Relaxed structures from a DFT study of interstitial La at the 90° Shockley partial in Si (Fd-3m)

They can include metastable forms and reference structures, such as a clean host or a free molecule. Learned potentials proposed many of the starting structures, and made any amorphous part.

The defect in the dipole's cell (LaSi576, charge +2, net moment 1 μB), relaxed in r2SCAN:
577
Lattice="18.8433 -18.9121 -0.0004 21.0148 18.9121 -0.0003 0 0 15.3992" pbc="T T T"
Si 16.462 -12.997 0.033
Si 23.097 -12.976 0.041
Si 18.677 -12.206 0.031
Si 25.27 -12.131 0.039
Si 11.934 -9.838 0.021
Si 7.477 -6.646 0.043
Si 9.709 -5.785 0.039
Si 30.687 3.556 0.043
Si 30.695 5.928 0.013
Si 32.965 6.675 0.026
Si 26.249 9.07 0.001
Si 28.487 9.87 0.026
Si 15.194 12.163 0.04
Si 21.771 12.205 0.025
Si 17.391 12.932 0.007
Si 23.982 13.001 0.037
Si 17.34 15.263 0.029
Si 21.023 -16.146 0.083
Si 16.578 -15.356 0.071
Si 9.7 -3.369 0.06
Si 31.968 -2.825 0.106
Si 5.085 -2.743 0.093
Si 38.133 -0.407 0.09
Si 35.934 0.383 0.068
Si 35.39 2.713 0.081
Si 8.646 2.905 0.125
Si 4.354 3.581 0.091
Si 23.893 15.359 0.07
Si 19.489 16.137 0.055
Si 4.757 -0.387 0.243
Si 2.505 0.409 0.163
Si 9.093 0.627 0.523
Si 32.701 -0.628 0.701
Si 11.357 0.634 1.423
Si 15.727 -0.397 1.698
Si 19.873 -3.555 1.846
Si 13.146 -3.474 1.822
Si 15.442 -2.743 1.825
Si 34.78 -0.616 1.835
Si 22.311 -0.392 1.814
Si 28.822 -0.437 1.829
Si 17.983 0.394 1.771
Si 24.536 0.422 1.815
Si 18.267 2.742 1.828
Si 11.772 2.916 1.785
Si 20.5 3.548 1.847
Si 13.984 3.6 1.808
Si 14.049 5.939 1.85
Si 15.282 -12.259 1.946
Si 15.272 -9.873 1.92
Si 21.953 -9.838 1.921
Si 28.524 -9.786 1.875
Si 17.509 -9.079 1.914
Si 24.151 -9.024 1.917
Si 30.744 -6.769 1.875
Si 17.542 -6.711 1.879
Si 24.172 -6.678 1.886
Si 13.085 -5.855 1.875
Si 19.775 -5.916 1.878
Si 26.383 -5.896 1.875
Si 26.452 -3.551 1.863
Si 28.67 -2.797 1.887
Si 22.104 -2.748 1.851
Si 24.903 2.762 1.864
Si 27.19 3.538 1.921
Si 20.621 5.905 1.877
Si 27.304 5.907 1.91
Si 16.256 6.7 1.873
Si 22.851 6.704 1.891
Si 9.687 6.809 1.864
Si 16.287 9.043 1.912
Si 22.898 9.065 1.919
Si 11.904 9.823 1.87
Si 18.488 9.834 1.917
Si 25.127 9.855 1.931
Si 17.713 -16.152 1.998
Si 19.907 -15.347 2
Si 19.794 -12.993 1.96
Si 21.991 -12.192 1.959
Si 10.814 -9.024 1.95
Si 10.829 -6.618 1.952
Si 32.931 -6.001 1.979
Si 6.325 -5.88 1.974
Si 6.258 -3.509 2.007
Si 35.11 -2.921 1.971
Si 8.476 -2.645 2.021
Si 31.731 2.675 2.027
Si 5.445 2.773 2.026
Si 34.085 3.399 1.969
Si 7.57 3.67 2.037
Si 34.055 5.816 1.954
Si 7.51 6.002 1.969
Si 29.568 6.657 1.974
Si 29.601 9.057 1.956
Si 18.469 12.182 1.952
Si 25.115 12.224 1.958
Si 20.661 12.989 1.956
Si 20.57 15.342 1.99
Si 22.76 16.149 2.004
Si 32.919 -3.671 2.061
Si 1.448 -0.403 2.088
Si 39.059 0.403 2.067
Si 5.819 0.427 2.192
Si 31.159 0.335 2.303
Si 8.095 -0.307 2.382
Si 12.368 -0.302 3.418
Si 14.657 0.406 3.598
Si 12.027 -2.645 3.738
Si 19.033 -0.405 3.715
Si 25.564 -0.399 3.733
Si 21.27 0.41 3.745
Si 27.777 0.389 3.713
Si 14.986 2.75 3.726
Si 10.772 3.766 3.734
Si 18.627 -9.858 3.842
Si 25.226 -9.82 3.845
Si 14.163 -9.06 3.84
Si 20.844 -9.06 3.839
Si 27.423 -9.045 3.804
Si 14.192 -6.676 3.804
Si 20.87 -6.703 3.806
Si 27.423 -6.726 3.798
Si 29.643 -6.051 3.793
Si 16.444 -5.91 3.798
Si 23.084 -5.898 3.806
Si 29.653 -3.745 3.794
Si 16.537 -3.546 3.758
Si 23.171 -3.545 3.778
Si 18.794 -2.759 3.768
Si 25.387 -2.752 3.777
Si 28.295 2.706 3.844
Si 21.571 2.758 3.777
Si 17.207 3.537 3.756
Si 23.825 3.561 3.798
Si 17.318 5.893 3.794
Si 23.951 5.922 3.817
Si 10.778 6.072 3.777
Si 12.995 6.749 3.777
Si 19.534 6.69 3.807
Si 26.2 6.704 3.842
Si 19.578 9.045 3.839
Si 13.001 9.071 3.799
Si 15.203 9.826 3.842
Si 21.789 9.847 3.849
Si 21.018 -16.152 3.931
Si 16.524 -15.38 3.895
Si 16.436 -13.017 3.874
Si 23.087 -12.989 3.889
Si 18.657 -12.22 3.873
Si 25.258 -12.153 3.888
Si 11.926 -9.861 3.868
Si 7.48 -6.647 3.894
Si 9.711 -5.786 3.89
Si 9.703 -3.37 3.91
Si 5.085 -2.746 3.943
Si 37.868 -0.42 3.923
Si 35.534 0.342 3.901
Si 35.31 2.712 3.891
Si 4.348 3.572 3.94
Si 30.684 5.832 3.915
Si 32.934 6.645 3.881
Si 26.248 9.078 3.859
Si 28.489 9.87 3.885
Si 15.183 12.157 3.896
Si 21.77 12.205 3.879
Si 17.365 12.959 3.886
Si 23.982 12.998 3.888
Si 17.298 15.301 3.944
Si 23.892 15.356 3.922
Si 19.45 16.149 3.914
Si 31.779 -2.871 3.978
Si 2.509 0.406 4.013
Si 8.648 2.905 3.973
Si 30.629 3.432 3.968
Si 4.761 -0.39 4.094
Si 9.098 0.627 4.37
Si 31.151 -0.639 4.464
Si 11.36 0.635 5.271
Si 28.937 -0.65 5.418
Si 15.72 -0.397 5.553
Si 17.972 0.394 5.631
Si 11.771 2.917 5.635
Si 28.521 -9.791 5.726
Si 30.738 -6.783 5.728
Si 17.552 -6.699 5.728
Si 24.148 -6.707 5.735
Si 13.085 -5.858 5.724
Si 19.784 -5.908 5.728
Si 26.352 -5.944 5.721
Si 26.393 -3.614 5.702
Si 13.145 -3.476 5.673
Si 19.882 -3.55 5.697
Si 28.601 -2.939 5.694
Si 15.44 -2.744 5.677
Si 22.114 -2.743 5.702
Si 22.332 -0.39 5.671
Si 24.563 0.423 5.669
Si 18.264 2.741 5.682
Si 24.918 2.764 5.723
Si 20.497 3.549 5.705
Si 13.983 3.601 5.657
Si 14.048 5.94 5.698
Si 20.621 5.904 5.73
Si 16.255 6.7 5.722
Si 22.85 6.705 5.746
Si 9.687 6.806 5.715
Si 11.904 9.813 5.726
Si 17.68 -16.156 5.825
Si 19.882 -15.357 5.837
Si 13.088 -13.026 5.806
Si 19.779 -13.002 5.803
Si 15.314 -12.218 5.796
Si 21.978 -12.205 5.805
Si 21.939 -9.853 5.769
Si 15.291 -9.846 5.768
Si 17.523 -9.062 5.762
Si 10.814 -9.03 5.798
Si 24.134 -9.047 5.766
Si 10.83 -6.624 5.801
Si 32.917 -5.98 5.814
Si 6.328 -5.882 5.824
Si 34.997 -2.78 5.843
Si 38.974 0.393 5.848
Si 27.205 3.533 5.761
Si 34.169 3.513 5.825
Si 27.31 5.901 5.768
Si 7.51 6 5.818
Si 29.572 6.654 5.831
Si 16.285 9.041 5.761
Si 22.899 9.065 5.771
Si 29.603 9.051 5.813
Si 18.485 9.834 5.767
Si 25.127 9.858 5.787
Si 18.463 12.182 5.803
Si 25.117 12.225 5.809
Si 20.652 12.998 5.802
Si 20.562 15.355 5.836
Si 22.753 16.152 5.846
Si 32.861 -3.646 5.887
Si 6.262 -3.51 5.854
Si 8.479 -2.646 5.869
Si 1.394 -0.405 5.894
Si 34.58 -0.439 5.93
Si 31.937 2.677 5.873
Si 5.449 2.773 5.872
Si 7.573 3.669 5.885
Si 5.833 0.428 6.034
Si 8.104 -0.307 6.229
Si 32.31 0.344 6.215
Si 12.364 -0.302 7.269
Si 27.999 0.321 7.38
Si 25.709 -0.399 7.522
Si 14.65 0.409 7.451
Si 27.425 -6.728 7.647
Si 29.646 -6.052 7.647
Si 16.449 -5.907 7.648
Si 29.651 -3.748 7.631
Si 16.541 -3.544 7.608
Si 23.186 -3.536 7.629
Si 18.799 -2.756 7.618
Si 25.406 -2.744 7.619
Si 12.026 -2.645 7.588
Si 19.04 -0.404 7.567
Si 21.282 0.409 7.593
Si 28.377 2.665 7.635
Si 14.981 2.753 7.578
Si 21.578 2.757 7.629
Si 17.202 3.538 7.607
Si 23.834 3.561 7.649
Si 10.772 3.766 7.586
Si 17.315 5.892 7.643
Si 10.778 6.071 7.629
Si 12.997 6.745 7.629
Si 16.459 -12.992 7.724
Si 23.085 -12.99 7.735
Si 18.674 -12.204 7.724
Si 25.256 -12.154 7.736
Si 11.931 -9.852 7.72
Si 18.638 -9.844 7.692
Si 25.225 -9.822 7.695
Si 14.17 -9.052 7.689
Si 20.852 -9.052 7.69
Si 27.423 -9.047 7.655
Si 14.196 -6.671 7.654
Si 20.879 -6.694 7.658
Si 7.481 -6.647 7.746
Si 23.093 -5.891 7.657
Si 9.712 -5.788 7.738
Si 30.714 5.802 7.748
Si 23.954 5.921 7.67
Si 19.531 6.69 7.656
Si 26.204 6.701 7.691
Si 32.949 6.661 7.731
Si 19.578 9.043 7.684
Si 13.003 9.064 7.651
Si 26.251 9.075 7.71
Si 15.201 9.835 7.686
Si 21.788 9.85 7.695
Si 28.491 9.87 7.736
Si 15.178 12.169 7.729
Si 21.771 12.208 7.719
Si 17.356 12.988 7.719
Si 23.981 13.003 7.733
Si 21.013 -16.151 7.765
Si 16.561 -15.352 7.75
Si 9.703 -3.371 7.759
Si 31.782 -2.876 7.827
Si 5.088 -2.742 7.785
Si 37.964 -0.401 7.804
Si 2.498 0.405 7.817
Si 35.704 0.397 7.806
Si 35.363 2.753 7.753
Si 8.647 2.905 7.824
Si 30.716 3.386 7.776
Si 4.345 3.571 7.782
Si 17.268 15.34 7.754
Si 23.897 15.361 7.762
Si 19.441 16.155 7.76
Si 4.754 -0.388 7.917
Si 31.344 -0.596 8.247
Si 9.099 0.628 8.22
Si 11.357 0.636 9.124
Si 29.075 -0.612 9.189
Si 15.72 -0.396 9.402
Si 26.437 -3.582 9.544
Si 13.145 -3.474 9.523
Si 19.889 -3.545 9.546
Si 28.654 -2.892 9.534
Si 15.441 -2.743 9.526
Si 22.124 -2.739 9.549
Si 22.383 -0.389 9.496
Si 17.973 0.394 9.479
Si 24.642 0.409 9.462
Si 18.261 2.742 9.53
Si 11.77 2.918 9.487
Si 20.494 3.548 9.548
Si 13.981 3.606 9.512
Si 15.331 -12.205 9.646
Si 15.299 -9.836 9.618
Si 21.952 -9.84 9.619
Si 28.522 -9.79 9.578
Si 17.531 -9.054 9.613
Si 10.818 -9.025 9.647
Si 24.147 -9.033 9.616
Si 30.748 -6.786 9.576
Si 17.558 -6.692 9.578
Si 24.167 -6.69 9.584
Si 13.086 -5.855 9.574
Si 19.79 -5.903 9.578
Si 26.374 -5.92 9.57
Si 24.955 2.753 9.556
Si 27.26 3.499 9.564
Si 14.045 5.945 9.554
Si 20.619 5.903 9.577
Si 27.331 5.877 9.599
Si 16.253 6.703 9.571
Si 22.847 6.707 9.591
Si 9.686 6.806 9.566
Si 16.285 9.044 9.604
Si 22.898 9.068 9.617
Si 11.907 9.811 9.577
Si 18.485 9.837 9.607
Si 25.125 9.861 9.631
Si 18.468 12.186 9.628
Si 20.66 12.994 9.645
Si 17.724 -16.139 9.672
Si 19.915 -15.341 9.687
Si 13.105 -13.011 9.655
Si 19.798 -12.987 9.653
Si 21.993 -12.192 9.656
Si 10.83 -6.62 9.652
Si 32.93 -5.985 9.662
Si 6.324 -5.873 9.669
Si 32.885 -3.653 9.723
Si 6.26 -3.504 9.701
Si 35.023 -2.778 9.687
Si 8.478 -2.644 9.717
Si 1.471 -0.398 9.741
Si 39.1 0.42 9.685
Si 31.987 2.655 9.717
Si 5.44 2.773 9.72
Si 34.202 3.532 9.676
Si 7.567 3.669 9.735
Si 7.508 6 9.668
Si 29.592 6.636 9.659
Si 29.612 9.043 9.657
Si 25.116 12.229 9.655
Si 20.576 15.348 9.667
Si 22.766 16.152 9.688
Si 34.692 -0.425 9.77
Si 5.819 0.427 9.873
Si 8.095 -0.306 10.072
Si 32.436 0.329 10.076
Si 12.362 -0.302 11.12
Si 28.02 0.345 11.128
Si 14.65 0.407 11.3
Si 12.024 -2.645 11.438
Si 19.056 -0.403 11.405
Si 25.731 -0.395 11.357
Si 21.306 0.407 11.418
Si 14.983 2.751 11.427
Si 10.769 3.768 11.437
Si 18.648 -9.834 11.542
Si 25.232 -9.814 11.546
Si 14.176 -9.046 11.54
Si 20.862 -9.044 11.54
Si 27.429 -9.035 11.507
Si 14.198 -6.666 11.504
Si 20.887 -6.687 11.507
Si 27.436 -6.714 11.498
Si 29.662 -6.044 11.494
Si 16.451 -5.903 11.497
Si 23.103 -5.884 11.506
Si 29.687 -3.738 11.47
Si 16.543 -3.541 11.457
Si 23.199 -3.529 11.475
Si 18.802 -2.754 11.465
Si 25.424 -2.738 11.459
Si 28.396 2.671 11.483
Si 21.58 2.756 11.466
Si 17.202 3.54 11.456
Si 23.836 3.554 11.47
Si 17.315 5.896 11.492
Si 23.955 5.916 11.509
Si 10.777 6.075 11.481
Si 19.531 6.69 11.501
Si 26.205 6.693 11.516
Si 12.993 6.757 11.486
Si 19.579 9.043 11.526
Si 13.001 9.081 11.512
Si 26.25 9.072 11.55
Si 15.207 9.829 11.535
Si 21.789 9.848 11.543
Si 21.02 -16.146 11.625
Si 16.608 -15.332 11.599
Si 16.479 -12.976 11.573
Si 23.09 -12.984 11.589
Si 18.692 -12.192 11.575
Si 25.262 -12.148 11.588
Si 11.936 -9.843 11.57
Si 7.477 -6.64 11.588
Si 9.709 -5.784 11.587
Si 9.7 -3.368 11.609
Si 5.088 -2.741 11.637
Si 38.098 -0.398 11.614
Si 35.894 0.43 11.562
Si 35.424 2.767 11.582
Si 30.747 3.388 11.602
Si 4.351 3.576 11.638
Si 30.729 5.813 11.594
Si 32.965 6.67 11.578
Si 28.487 9.878 11.568
Si 15.196 12.16 11.571
Si 21.773 12.206 11.567
Si 17.38 12.964 11.557
Si 23.983 13.002 11.583
Si 17.321 15.308 11.567
Si 23.898 15.36 11.611
Si 19.482 16.148 11.595
Si 31.831 -2.89 11.677
Si 2.529 0.413 11.681
Si 8.643 2.907 11.674
Si 4.772 -0.385 11.777
Si 31.428 -0.604 12.061
Si 9.086 0.628 12.07
Si 28.962 -0.684 12.943
Si 11.351 0.633 12.973
Si 15.725 -0.397 13.247
Si 22.376 -0.388 13.338
Si 17.982 0.394 13.318
Si 24.635 0.41 13.295
Si 11.768 2.915 13.335
Si 28.529 -9.774 13.431
Si 17.561 -6.687 13.427
Si 24.165 -6.691 13.437
Si 30.754 -6.738 13.445
Si 13.085 -5.855 13.424
Si 19.792 -5.9 13.427
Si 26.373 -5.919 13.424
Si 26.422 -3.585 13.397
Si 13.145 -3.474 13.372
Si 19.891 -3.542 13.394
Si 28.651 -2.934 13.379
Si 15.441 -2.743 13.374
Si 22.127 -2.739 13.394
Si 18.267 2.743 13.376
Si 24.921 2.756 13.395
Si 20.501 3.549 13.393
Si 27.208 3.511 13.372
Si 13.98 3.6 13.359
Si 14.047 5.939 13.4
Si 20.621 5.906 13.425
Si 27.313 5.889 13.438
Si 16.254 6.703 13.422
Si 22.851 6.704 13.436
Si 9.69 6.818 13.419
Si 11.907 9.847 13.439
Si 17.719 -16.143 13.54
Si 19.911 -15.342 13.548
Si 13.131 -12.978 13.504
Si 19.796 -12.988 13.51
Si 15.354 -12.188 13.498
Si 21.993 -12.192 13.509
Si 15.308 -9.823 13.469
Si 21.952 -9.84 13.472
Si 10.815 -9.022 13.495
Si 17.538 -9.047 13.463
Si 24.148 -9.031 13.467
Si 10.829 -6.617 13.501
Si 32.959 -5.998 13.508
Si 6.324 -5.878 13.521
Si 35.105 -2.845 13.507
Si 35.047 -0.484 13.504
Si 32.114 2.76 13.525
Si 34.316 3.571 13.529
Si 7.513 6.007 13.52
Si 29.565 6.672 13.471
Si 16.286 9.045 13.458
Si 22.898 9.065 13.466
Si 29.6 9.068 13.491
Si 18.492 9.825 13.455
Si 25.127 9.856 13.478
Si 18.479 12.168 13.474
Si 25.115 12.225 13.506
Si 20.666 12.989 13.497
Si 20.584 15.343 13.521
Si 22.772 16.152 13.542
Si 32.95 -3.672 13.558
Si 6.257 -3.507 13.555
Si 8.475 -2.644 13.569
Si 1.49 -0.396 13.6
Si 39.126 0.42 13.551
Si 5.445 2.777 13.575
Si 7.571 3.674 13.588
Si 5.817 0.43 13.739
Si 32.916 0.351 13.712
Si 8.092 -0.306 13.931
La 30.433 0.681 14.864
Si 12.365 -0.302 14.967
Si 14.655 0.407 15.147
Si 27.719 0.316 15.228
Si 16.449 -5.905 15.347
Si 23.167 -3.553 15.33
Si 16.542 -3.542 15.306
Si 18.8 -2.755 15.312
Si 25.39 -2.786 15.327
Si 12.024 -2.645 15.288
Si 19.051 -0.403 15.25
Si 25.525 -0.441 15.279
Si 21.298 0.408 15.265
Si 14.985 2.751 15.275
Si 21.578 2.757 15.318
Si 17.206 3.538 15.304
Si 23.833 3.558 15.328
Si 10.771 3.766 15.286
Si 17.318 5.894 15.342
Si 10.779 6.071 15.328
Si 12.997 6.747 15.329
Si 18.636 -9.848 15.395
Si 25.249 -9.79 15.397
Si 20.851 -9.055 15.392
Si 14.173 -9.048 15.39
Si 27.451 -8.996 15.358
Si 14.197 -6.667 15.355
Si 20.872 -6.7 15.358
Si 27.474 -6.658 15.352
Si 23.085 -5.902 15.357
Si 29.697 -5.913 15.362
Si 29.742 -3.555 15.367
Si 28.22 2.744 15.353
Si 23.952 5.918 15.36
Si 19.533 6.692 15.354
Si 26.203 6.692 15.372
Si 19.578 9.047 15.384
Si 13.006 9.068 15.352
Si 15.206 9.83 15.391
Si 21.79 9.847 15.395
